Relaxed structures from a DFT study of Cu(CH3C(CH2)CH3) adsorbed on Al/Cu-terminated η2-CuAl(001) (axes b < c < a)

They can include metastable forms and reference structures, such as a clean host or a free molecule. Learned potentials proposed many of the starting structures, and made any amorphous part.

A slab (Al60C4Cu56H8), relaxed in rev-vdW-DF2 with the first 80 atoms held:
128
Lattice="11.861 0 0 -5.7262 10.3872 0 0 0 30" pbc="T T F"
Al 3.222 1.439 6
Cu 5.719 1.651 6.026
Al -0.295 3.516 6
Cu 2.202 3.728 6.026
Al 8.048 5.594 6
Cu -1.315 5.806 6.026
Al 4.531 7.671 6
Cu 7.028 7.883 6.026
Al 1.013 9.749 6
Cu 3.511 9.961 6.026
Al 8.217 1.863 6.053
Al 4.699 3.94 6.053
Al 1.182 6.018 6.053
Al -2.335 8.095 6.053
Al 6.008 10.173 6.053
Cu 1.074 1.818 7.314
Cu 9.417 3.895 7.314
Cu 5.9 5.973 7.314
Cu 2.382 8.05 7.314
Cu -1.135 10.128 7.314
Cu 10.333 1.429 7.399
Cu 6.815 3.507 7.399
Cu 3.298 5.584 7.399
Cu -0.219 7.662 7.399
Cu -3.737 9.739 7.399
Al 5.745 1.694 8.638
Al 2.228 3.772 8.638
Al -1.29 5.849 8.638
Al 7.054 7.926 8.638
Al 3.536 10.004 8.638
Al 2.954 0.985 8.86
Al -0.563 3.063 8.86
Al 7.78 5.14 8.86
Al 4.263 7.217 8.86
Al 0.745 9.295 8.86
Al 0.163 0.276 9.083
Al 8.507 2.353 9.083
Al 4.989 4.431 9.083
Al 1.472 6.508 9.083
Al -2.046 8.586 9.083
Cu 7.436 0.541 10.321
Cu 3.919 2.618 10.321
Cu 0.401 4.696 10.321
Cu -3.116 6.773 10.321
Cu 5.227 8.851 10.321
Cu 4.834 0.152 10.406
Cu 1.317 2.229 10.406
Cu -2.201 4.307 10.406
Cu 6.143 6.384 10.406
Cu 2.625 8.462 10.406
Al 9.552 0.107 11.668
Cu 0.189 0.319 11.694
Al 2.686 0.531 11.72
Al 6.035 2.185 11.668
Cu 8.532 2.397 11.694
Al -0.832 2.608 11.72
Al 2.517 4.262 11.668
Cu 5.015 4.474 11.694
Al 7.512 4.686 11.72
Al -1 6.34 11.668
Cu 1.497 6.551 11.694
Al 3.995 6.763 11.72
Al -4.518 8.417 11.668
Cu -2.02 8.629 11.694
Al 0.477 8.841 11.72
Cu 7.404 0.486 12.982
Cu 3.886 2.564 12.982
Cu 0.369 4.641 12.982
Cu -3.148 6.718 12.982
Cu 5.195 8.796 12.982
Cu 4.802 0.097 13.067
Cu 1.284 2.175 13.067
Cu -2.233 4.252 13.067
Cu 6.111 6.33 13.067
Cu 2.593 8.407 13.067
Al 0.214 0.362 14.305
Al 8.557 2.44 14.305
Al 5.04 4.517 14.305
Al 1.523 6.595 14.305
Al -1.995 8.672 14.305
Al -1.248 5.914 14.533
Al 7.097 7.999 14.532
Al 3.573 10.07 14.538
Al 5.777 1.721 14.575
Al 2.227 3.799 14.593
Al -0.563 3.118 14.748
Al 0.789 9.321 14.741
Al 2.99 1.028 14.765
Al 7.8 5.201 14.766
Al 4.309 7.273 14.753
Cu 3.231 5.465 16.03
Cu 10.261 1.293 16.075
Cu 4.156 3.03 16.071
Cu 6.724 3.381 16.078
Cu -0.299 7.52 16.067
Cu -3.812 9.606 16.083
Cu 7.702 0.989 16.184
Cu 0.681 5.142 16.2
Cu -2.861 7.213 16.179
Cu 5.494 9.296 16.178
Al 0.615 1.033 17.113
Al 8.947 3.086 17.104
Al 1.904 7.227 17.123
Al -1.606 9.313 17.123
Cu 0.849 9.446 17.245
Cu 3.056 1.143 17.286
Cu -0.448 3.235 17.257
Al 5.351 5.091 17.253
Cu 7.859 5.295 17.275
Al -1.515 5.474 17.313
Cu 4.357 7.378 17.256
Al 6.807 7.515 17.294
Al 3.316 9.628 17.32
Al 5.575 1.314 17.434
Al 2.044 3.485 17.511
Cu 4.262 3.045 18.555
H 7.032 3.823 19.915
H 7.22 2.054 20.078
H 4.816 4.905 20.345
C 4.38 3.905 20.419
C 5.207 2.777 20.481
C 6.707 2.939 20.484
H 5.192 0.61 20.652
H 3.355 3.862 20.798
H 3.605 1.373 20.929
C 4.688 1.49 21.076
H 7.051 3.066 21.529
H 4.885 1.492 22.165

A slab (Al60C4Cu56H8), relaxed in rev-vdW-DF2 with the first 80 atoms held:
128
Lattice="11.861 0 0 -5.7262 10.3872 0 0 0 30" pbc="T T F"
Al 3.222 1.439 6
Cu 5.719 1.651 6.026
Al -0.295 3.516 6
Cu 2.202 3.728 6.026
Al 8.048 5.594 6
Cu -1.315 5.806 6.026
Al 4.531 7.671 6
Cu 7.028 7.883 6.026
Al 1.013 9.749 6
Cu 3.511 9.961 6.026
Al 8.217 1.863 6.053
Al 4.699 3.94 6.053
Al 1.182 6.018 6.053
Al -2.335 8.095 6.053
Al 6.008 10.173 6.053
Cu 1.074 1.818 7.314
Cu 9.417 3.895 7.314
Cu 5.9 5.973 7.314
Cu 2.382 8.05 7.314
Cu -1.135 10.128 7.314
Cu 10.333 1.429 7.399
Cu 6.815 3.507 7.399
Cu 3.298 5.584 7.399
Cu -0.219 7.662 7.399
Cu -3.737 9.739 7.399
Al 5.745 1.694 8.638
Al 2.228 3.772 8.638
Al -1.29 5.849 8.638
Al 7.054 7.926 8.638
Al 3.536 10.004 8.638
Al 2.954 0.985 8.86
Al -0.563 3.063 8.86
Al 7.78 5.14 8.86
Al 4.263 7.217 8.86
Al 0.745 9.295 8.86
Al 0.163 0.276 9.083
Al 8.507 2.353 9.083
Al 4.989 4.431 9.083
Al 1.472 6.508 9.083
Al -2.046 8.586 9.083
Cu 7.436 0.541 10.321
Cu 3.919 2.618 10.321
Cu 0.401 4.696 10.321
Cu -3.116 6.773 10.321
Cu 5.227 8.851 10.321
Cu 4.834 0.152 10.406
Cu 1.317 2.229 10.406
Cu -2.201 4.307 10.406
Cu 6.143 6.384 10.406
Cu 2.625 8.462 10.406
Al 9.552 0.107 11.668
Cu 0.189 0.319 11.694
Al 2.686 0.531 11.72
Al 6.035 2.185 11.668
Cu 8.532 2.397 11.694
Al -0.832 2.608 11.72
Al 2.517 4.262 11.668
Cu 5.015 4.474 11.694
Al 7.512 4.686 11.72
Al -1 6.34 11.668
Cu 1.497 6.551 11.694
Al 3.995 6.763 11.72
Al -4.518 8.417 11.668
Cu -2.02 8.629 11.694
Al 0.477 8.841 11.72
Cu 7.404 0.486 12.982
Cu 3.886 2.564 12.982
Cu 0.369 4.641 12.982
Cu -3.148 6.718 12.982
Cu 5.195 8.796 12.982
Cu 4.802 0.097 13.067
Cu 1.284 2.175 13.067
Cu -2.233 4.252 13.067
Cu 6.111 6.33 13.067
Cu 2.593 8.407 13.067
Al 0.214 0.362 14.305
Al 8.557 2.44 14.305
Al 5.04 4.517 14.305
Al 1.523 6.595 14.305
Al -1.995 8.672 14.305
Al 5.787 1.759 14.534
Al 2.271 3.844 14.532
Al -1.253 5.916 14.537
Al 7.084 7.952 14.578
Al 3.536 10.032 14.593
Al 7.824 5.166 14.742
Al 0.746 9.351 14.748
Al 2.974 1.047 14.765
Al -0.517 3.118 14.754
Al 4.298 7.262 14.765
Cu 10.265 1.309 16.032
Cu 6.735 3.367 16.067
Cu 3.222 5.452 16.083
Cu -0.292 7.525 16.075
Cu 5.466 9.264 16.075
Cu -3.826 9.614 16.074
Cu 7.715 0.988 16.199
Cu 4.175 3.06 16.179
Cu 0.667 5.141 16.178
Cu -2.851 7.223 16.186
Al 8.938 3.074 17.122
Al 5.43 5.162 17.122
Al 1.923 7.265 17.113
Al -1.605 9.318 17.105
Al 0.529 0.938 17.246
Cu 7.883 5.294 17.245
Cu 3.034 1.141 17.273
Al 5.521 1.32 17.314
Cu -0.469 3.223 17.258
Al 1.982 3.362 17.294
Al -1.51 5.473 17.32
Cu 4.364 7.376 17.285
Cu 0.859 9.467 17.256
Al 6.885 7.553 17.443
Al 3.348 9.717 17.51
Cu 5.56 9.278 18.561
H -3.583 10.179 19.936
H -3.322 8.419 20.088
H -0.121 0.775 20.346
C 5.622 10.144 20.426
C 6.498 9.054 20.494
C -3.872 9.28 20.5
H 6.577 6.889 20.674
H 4.599 10.057 20.801
H 4.957 7.583 20.944
C 6.033 7.748 21.093
H -3.534 9.414 21.545
H 6.227 7.763 22.182

A slab (Al60C4Cu56H8), relaxed in rev-vdW-DF2 with the first 80 atoms held:
128
Lattice="11.861 0 0 -5.7262 10.3872 0 0 0 30" pbc="T T F"
Al 3.222 1.439 6
Cu 5.719 1.651 6.026
Al -0.295 3.516 6
Cu 2.202 3.728 6.026
Al 8.048 5.594 6
Cu -1.315 5.806 6.026
Al 4.531 7.671 6
Cu 7.028 7.883 6.026
Al 1.013 9.749 6
Cu 3.511 9.961 6.026
Al 8.217 1.863 6.053
Al 4.699 3.94 6.053
Al 1.182 6.018 6.053
Al -2.335 8.095 6.053
Al 6.008 10.173 6.053
Cu 1.074 1.818 7.314
Cu 9.417 3.895 7.314
Cu 5.9 5.973 7.314
Cu 2.382 8.05 7.314
Cu -1.135 10.128 7.314
Cu 10.333 1.429 7.399
Cu 6.815 3.507 7.399
Cu 3.298 5.584 7.399
Cu -0.219 7.662 7.399
Cu -3.737 9.739 7.399
Al 5.745 1.694 8.638
Al 2.228 3.772 8.638
Al -1.29 5.849 8.638
Al 7.054 7.926 8.638
Al 3.536 10.004 8.638
Al 2.954 0.985 8.86
Al -0.563 3.063 8.86
Al 7.78 5.14 8.86
Al 4.263 7.217 8.86
Al 0.745 9.295 8.86
Al 0.163 0.276 9.083
Al 8.507 2.353 9.083
Al 4.989 4.431 9.083
Al 1.472 6.508 9.083
Al -2.046 8.586 9.083
Cu 7.436 0.541 10.321
Cu 3.919 2.618 10.321
Cu 0.401 4.696 10.321
Cu -3.116 6.773 10.321
Cu 5.227 8.851 10.321
Cu 4.834 0.152 10.406
Cu 1.317 2.229 10.406
Cu -2.201 4.307 10.406
Cu 6.143 6.384 10.406
Cu 2.625 8.462 10.406
Al 9.552 0.107 11.668
Cu 0.189 0.319 11.694
Al 2.686 0.531 11.72
Al 6.035 2.185 11.668
Cu 8.532 2.397 11.694
Al -0.832 2.608 11.72
Al 2.517 4.262 11.668
Cu 5.015 4.474 11.694
Al 7.512 4.686 11.72
Al -1 6.34 11.668
Cu 1.497 6.551 11.694
Al 3.995 6.763 11.72
Al -4.518 8.417 11.668
Cu -2.02 8.629 11.694
Al 0.477 8.841 11.72
Cu 7.404 0.486 12.982
Cu 3.886 2.564 12.982
Cu 0.369 4.641 12.982
Cu -3.148 6.718 12.982
Cu 5.195 8.796 12.982
Cu 4.802 0.097 13.067
Cu 1.284 2.175 13.067
Cu -2.233 4.252 13.067
Cu 6.111 6.33 13.067
Cu 2.593 8.407 13.067
Al 0.214 0.362 14.305
Al 8.557 2.44 14.305
Al 5.04 4.517 14.305
Al 1.523 6.595 14.305
Al -1.995 8.672 14.305
Al -1.248 5.914 14.533
Al 7.096 7.999 14.532
Al 3.573 10.07 14.538
Al 5.777 1.72 14.576
Al 2.227 3.8 14.592
Al -0.562 3.118 14.748
Al 0.789 9.32 14.741
Al 2.99 1.029 14.766
Al 7.8 5.201 14.767
Al 4.309 7.273 14.753
Cu 3.231 5.465 16.031
Cu 10.26 1.293 16.075
Cu 4.156 3.03 16.071
Cu 6.724 3.381 16.078
Cu -0.3 7.521 16.067
Cu -3.812 9.607 16.084
Cu 7.701 0.99 16.185
Cu 0.681 5.143 16.199
Cu -2.861 7.214 16.179
Cu 5.493 9.297 16.178
Al 0.615 1.033 17.113
Al 8.947 3.086 17.105
Al 1.903 7.227 17.123
Al -1.605 9.314 17.122
Cu 0.849 9.447 17.244
Cu 3.057 1.145 17.288
Cu -0.449 3.235 17.256
Al 5.352 5.093 17.252
Cu 7.859 5.296 17.276
Al -1.515 5.474 17.313
Cu 4.357 7.379 17.256
Al 6.807 7.516 17.294
Al 3.315 9.628 17.32
Al 5.575 1.315 17.439
Al 2.042 3.484 17.507
Cu 4.262 3.051 18.554
H 7.027 3.815 19.929
H 7.19 2.045 20.11
H 4.827 4.931 20.325
C 4.375 3.939 20.408
C 5.186 2.8 20.491
C 6.687 2.941 20.505
H 5.134 0.635 20.683
H 3.346 3.915 20.776
H 3.558 1.428 20.944
C 4.642 1.528 21.096
H 7.025 3.073 21.55
H 4.832 1.538 22.186

A slab (Al60C4Cu56H8), relaxed in rev-vdW-DF2 with the first 80 atoms held:
128
Lattice="11.861 0 0 -5.7262 10.3872 0 0 0 30" pbc="T T F"
Al 3.222 1.439 6
Cu 5.719 1.651 6.026
Al -0.295 3.516 6
Cu 2.202 3.728 6.026
Al 8.048 5.594 6
Cu -1.315 5.806 6.026
Al 4.531 7.671 6
Cu 7.028 7.883 6.026
Al 1.013 9.749 6
Cu 3.511 9.961 6.026
Al 8.217 1.863 6.053
Al 4.699 3.94 6.053
Al 1.182 6.018 6.053
Al -2.335 8.095 6.053
Al 6.008 10.173 6.053
Cu 1.074 1.818 7.314
Cu 9.417 3.895 7.314
Cu 5.9 5.973 7.314
Cu 2.382 8.05 7.314
Cu -1.135 10.128 7.314
Cu 10.333 1.429 7.399
Cu 6.815 3.507 7.399
Cu 3.298 5.584 7.399
Cu -0.219 7.662 7.399
Cu -3.737 9.739 7.399
Al 5.745 1.694 8.638
Al 2.228 3.772 8.638
Al -1.29 5.849 8.638
Al 7.054 7.926 8.638
Al 3.536 10.004 8.638
Al 2.954 0.985 8.86
Al -0.563 3.063 8.86
Al 7.78 5.14 8.86
Al 4.263 7.217 8.86
Al 0.745 9.295 8.86
Al 0.163 0.276 9.083
Al 8.507 2.353 9.083
Al 4.989 4.431 9.083
Al 1.472 6.508 9.083
Al -2.046 8.586 9.083
Cu 7.436 0.541 10.321
Cu 3.919 2.618 10.321
Cu 0.401 4.696 10.321
Cu -3.116 6.773 10.321
Cu 5.227 8.851 10.321
Cu 4.834 0.152 10.406
Cu 1.317 2.229 10.406
Cu -2.201 4.307 10.406
Cu 6.143 6.384 10.406
Cu 2.625 8.462 10.406
Al 9.552 0.107 11.668
Cu 0.189 0.319 11.694
Al 2.686 0.531 11.72
Al 6.035 2.185 11.668
Cu 8.532 2.397 11.694
Al -0.832 2.608 11.72
Al 2.517 4.262 11.668
Cu 5.015 4.474 11.694
Al 7.512 4.686 11.72
Al -1 6.34 11.668
Cu 1.497 6.551 11.694
Al 3.995 6.763 11.72
Al -4.518 8.417 11.668
Cu -2.02 8.629 11.694
Al 0.477 8.841 11.72
Cu 7.404 0.486 12.982
Cu 3.886 2.564 12.982
Cu 0.369 4.641 12.982
Cu -3.148 6.718 12.982
Cu 5.195 8.796 12.982
Cu 4.802 0.097 13.067
Cu 1.284 2.175 13.067
Cu -2.233 4.252 13.067
Cu 6.111 6.33 13.067
Cu 2.593 8.407 13.067
Al 0.214 0.362 14.305
Al 8.557 2.44 14.305
Al 5.04 4.517 14.305
Al 1.523 6.595 14.305
Al -1.995 8.672 14.305
Al 5.796 1.759 14.529
Al 2.263 3.85 14.523
Al -1.254 5.921 14.538
Al 3.58 10.073 14.531
Al 7.065 7.94 14.582
Al 3.001 1.063 14.785
Al -0.526 3.116 14.759
Al 7.824 5.179 14.757
Al 4.272 7.273 14.752
Al 0.778 9.352 14.756
Cu -3.811 9.62 15.987
Cu 10.265 1.292 16.07
Cu 6.73 3.371 16.074
Cu 3.218 5.441 16.073
Cu -0.299 7.534 16.067
Cu 7.711 0.987 16.169
Cu 4.171 3.042 16.192
Cu 0.659 5.144 16.176
Cu -2.859 7.239 16.222
Cu 5.498 9.287 16.186
Al 8.937 3.081 17.114
Al 5.426 5.174 17.12
Al 1.899 7.235 17.118
Al 0.574 0.989 17.193
Cu 4.349 7.377 17.247
Al -1.59 9.314 17.161
Cu 3.052 1.142 17.348
Al 5.541 1.32 17.324
Cu -0.466 3.227 17.267
Al 1.995 3.393 17.311
Cu 7.876 5.302 17.252
Al -1.51 5.479 17.334
Cu 0.859 9.466 17.26
Al 3.326 9.635 17.332
Al 6.834 7.581 17.461
Cu -3.798 9.526 18.438
C -4.28 8.791 20.316
H -3.972 7.745 20.378
H -1.624 8.478 20.43
H -1.213 10.215 20.388
H 2.597 1.58 20.538
H 6.514 8.987 20.458
C -3.345 9.807 20.527
H 0.908 1.019 20.654
C -1.903 9.47 20.813
C 1.943 0.799 20.952
H -1.744 9.467 21.908
H 2.001 0.868 22.055
